Computed values

Calculations on LiBiO3 (space group R3c, no. 161) with PBEsol (remark: doubtful) yield a static relative permittivity of 18.1.
Calculations on Mg3CTe (space group Pm-3m, no. 221) with LDA (remark: doubtful) yield a static relative permittivity of 29.3.
Calculations on ordered AlP0.5As0.5 (space group P-4m2, no. 115) ([110] axis strained uniaxially by +2%) with PBEsol (remark: doubtful) yield a static relative permittivity of 11.1.
Calculations on tetragonal YNbO4 (space group I41/a) with PBEsol yield a static relative permittivity of 21.3.